Calculations on Mg2Zn6S5Se3 (No. 156) with HSE06 hybrid DFT yield a calculated maximum gap around the Fermi energy of 2.672 eV and a calculated gap between the highest occupied and lowest unoccupied levels of 2.672 eV.
With r2SCAN meta-GGA, we obtain for a neutral Cu interstitial in RbGaF3 (P1) (30-atom cell) (remark: doubtful) a calculated maximum gap around the Fermi energy of 1.728 eV.
With DD-RSH-CAM, we obtain for the neutral point defect V_Se (site 2 of 3) in WMo2S3Se3 (No. 156) (36-atom simulation cell) a calculated maximum gap around the Fermi energy of 0.775 eV and a calculated gap between the highest occupied and lowest unoccupied levels of 0.775 eV.
Calculations on K3ReC4N4O2 (No. 2) with AM05 yield a calculated maximum gap around the Fermi energy of 2.574 eV and a calculated gap between the highest occupied and lowest unoccupied levels of 2.574 eV.